First-principles data

A (0 0 1) slab of orthorhombic FePd3Cu [Cmcm] (thickness t = 3.9 Å) was studied in GAM, where its work function equals 4.7 eV. Within PBEsol, the (110) surface of L10 FeNi [P4/mmm] (8.7 Å film) is found to have a work function of 4.7 eV. A (11-20) slab of rhombohedral Ti4Co3Pd [R-3m] (thickness t = 6.3 Å) was studied in r2SCAN (remark: doubtful), where its work function equals 4.1 eV. Within r2SCAN, a (1 1 0) slab of tetragonal V5Se4 [I4/m] (thickness t = 19.5 Å) is found to have a work function of 3.9 eV. A (0 1 0) slab of orthorhombic Ir2NiCu2Al5 [Amm2] (thickness t = 6.3 Å) was studied in PBEsol, where its work function equals 4.8 eV. A (100)-oriented slab of SrIr2Si2 (film thickness ~8 Å, plane indexed on the ordered lattice, Ni replacing the outermost Ir atoms) was studied in PBEsol, where its work function equals 3.8 eV. Within LDA, the (110) surface of PtGaGe [F-43m] (4.2 Å film) is found to have a work function of 4.9 eV. Within HSE06, a (11-20) slab of rhombohedral Pt3Cu [R-3m] (thickness t = 4.1 Å) is found to have a work function of 5.0 eV. A (0001) slab of hexagonal TaZn3 [P63/mmc] (thickness t = 20.0 Å) was studied in r²SCAN+SOC, where its work function equals 4.3 eV. Within r²SCAN+SOC, a (1 0 1) slab of tetragonal Ti5In4Al [P4/mmm] (thickness t = 8.7 Å) is found to have a work function of 3.7 eV. A (1 0 0) slab of tetragonal Zr4PtCu [I422] (thickness t = 13.3 Å) was studied in r2SCAN, where its work function equals 3.2 eV. Within PBEsol, the (101) surface of Mn2FeB2 [P4/mbm] (5.1 Å film) is found to have a work function of 4.3 eV.